Simulation summary

4H-SiC(000-1) with all other sites capped by H, reaction C2H4(g) → C2H4* (addition to dangling bonds; one C atom bonds to the bare site) at a bare C atom, C-H at a neighbouring site, 0.98 nm² periodic surface cell by ωB97M-V//r2SCAN+rVV10 (remark: not checked against measurements) => precursor-state adsorption energy before reaction (negative = bound) -0.24 eV, reaction energy from separated reactants to product -0.94 eV
(100)-(2×1) Si0.5Ge0.5 with one H on each dimer atom, etch step (*Ge)2(*SiH)GeH + HCl(g) → (*Ge)2(*SiH)GeCl + H2(g) (HCl replacing H), surface area of 1.22 nm² per cell by ωB97M-V//r2SCAN+rVV10 with a CCSD(T) cluster correction (remark: not checked against measurements; one random arrangement of the alloy) => adsorption energy of the unreacted molecule (negative = exothermic) -0.21 eV, reaction energy at infinite separation of both reactants and products -0.59 eV, final-state energy before desorption, relative to the separated reactants -0.65 eV, desorption energy of the volatile product 0.05 eV
hydroxylated monoclinic HfO2(-111), with 2.3 terminal OH and 2.3 bridging OH per nm², reaction O-H* + Hf(MeCp)2Me(OMe) → O-Hf(MeCp)Me(OMe)* + MeCpH (first ligand exchange), 1.31 nm² cell by RPBE//r2SCAN+rVV10 (remark: not checked against measurements) => precursor-state adsorption energy before reaction (negative = bound) 1.45 eV, E_rxn (separated products vs. separated reactants) -0.25 eV, E_rxn at the most stable site found (separated products vs. separated reactants) -0.69 eV, product-complex energy relative to the separated reactants (products adsorbed, not yet desorbed) -0.05 eV, desorption energy of the gas-phase product -0.20 eV
slab of Si(111) whose top-layer atoms are each capped with one H, etch step (*Si)3Si• + COF2(g) → (*Si)3SiF + COF(g) (the dangling bond taking F from COF2), simulation cell of 1.15 nm² by HSE06-D3(BJ)//r2SCAN+rVV10 with a CCSD(T) cluster correction (remark: not checked against measurements) => adsorption energy of the pre-reaction complex (negative if exothermic) -0.17 eV, energy of reaction for infinitely separated reactants and products -0.58 eV, adsorbed product complex energy with respect to the isolated reactants -0.75 eV, desorption energy E_des of the volatile product 0.17 eV